With DFT-PBEsol, we obtain for CoNiSn2 (P-3m1) a room-temperature resistivity of 8.9 μΩ·cm.